Computed values

rev-vdW-DF2 gives the mercury chloride HgCl2 (Pnma, No. 62) a lattice energy of 74.3 kJ/mol.
HSE predicts that Pb4SeBr6 (Imm2, No. 44) has a calculated least direct gap of 2.75 eV. In experiments on it, the optical gap is 1.6 eV (reflection spectra).
GGA-PBE predicts that Na2Ga2Sb2O7 (P-3, No. 147) has a formation energy of -1.6 eV per atom.
r2SCAN+rVV10 gives ordered RbNa0.5Li0.5Te (P-4m2, No. 115) a formation energy of -1.2 eV per atom.
r2SCAN+rVV10 predicts that CsOsTeO6 (P4_122, No. 91) has a calculated band gap of 0.8 eV.
GGA-PBE gives Li6NH3 (C2/c, No. 15) a magnetic moment of 0.0 μB per atom.
r2SCAN+D4 predicts that C3H2N2Cl12 (P1, No. 1) has a volume of 22 Å³ per atom.
r²SCAN gives the strontium titanium fluoride SrTiF6 (R-3, No. 148) a density of 2.72 g/cm³, an energy above competing phases of 14 meV/atom and a cohesive energy of 5.38 eV/atom.
r²SCAN gives the calcium platinum silicide CaPtSi (P2_13, No. 198) a density of 6.85 g/cm³, an energy above competing phases of -34 meV/atom, a cohesive energy of 5.22 eV/atom and a states at Fermi level of 0.18 per eV per atom.
r²SCAN gives Mn4NiRh2Pd intermetallic (P4/mmm, No. 123) a density of 8.82 g/cm³, an energy above competing phases of 15 meV/atom, a cohesive energy of 4.48 eV/atom and a states at Fermi level of 0.30 per eV per atom.
r²SCAN predicts that tau-Zr2Ni21B6 has a magnetic moment of 0.0 μB per atom.
r²SCAN gives the lithium silver oxide Li2AgO2 (C2/m, No. 12) (bands: r2scan) a width of the frontier d band of 1.09 eV, a strongest hopping in the frontier d bands of 0.097 eV, a dimensions in which the strong hoppings join the ions of 2 and a spread of the frontier d orbitals' levels of 0.00 eV.